According to SevenNet-0+D3(BJ) (machine-learned potential), CsC2N5 (C2/c) has a volume of 18 Å3/atom.
According to r2SCAN+D3(BJ), neutral Vac_C (site 1 of 6) in Ta3NbV2C6 (#156) (48-atom supercell, referenced to the pure elements) has an E_form of 0.6 eV.
At the DFT-HSE06 level, Cd_Ga in Sr5Au2Ga (#69) (site fraction 1/4) shows a ΔE_sub of 0.0 eV.
According to DFT-PBEsol, Mg2CdZn2Se5(100) (#44) (film thickness 8.2 Å) has an ionization potential of 5.9 eV.